Calculated properties

| Compound | Space group | Method | Remark | Magnetic moment [Bohr magnetons per atom] |
|---|---|---|---|---|
| CaAg2Sc2V2SiO12 | I41/acd | r2SCAN meta-GGA | - | 0.00 |
| HfTi2Nb6Mo | R-3m | r2SCAN meta-GGA | - | 0.00 |
| Ga2 Hg1 S2 | P$\bar{6}$m2, no. 187 | r²SCAN+rVV10 | - | 0.00 |
| Be5 Si3 Ti4 | Amm2, no. 38 | r2SCAN meta-GGA | the magnetic order is undecided | 0.11 |
| Ga10 Sn13 Sr4 | I$\bar{4}$3m, no. 217 | GGA-PBEsol | - | 0.00 |
| Hg1 K2 | Cmcm, no. 63 | r2SCAN meta-GGA | - | 0.00 |
| Cs3 O4 Ta1 | P$\bar{4}$3m, no. 215 | PBE0 | - | 0.00 |
| HfPdGe | F-43m | r2SCAN meta-GGA | - | 0.00 |